DFT results

Compound  Symmetry  System  Method  Theoretical energy gap [eV]
AlAg₂NaF₆  Fm3̄m, no. 225  pressure: 3 GPa  DD-r2SCANH  6.7
Mg₃BN₃  P4/mmm, no. 123  (100) in-plane biaxial strain of -0.75%  M11  6.1
RhAgCs₂Cl₆  Fm3̄m, no. 225  -  HSE06  2.3
CdBa₂Br₆  P3̄1m, no. 162  -  HSEsol  4.2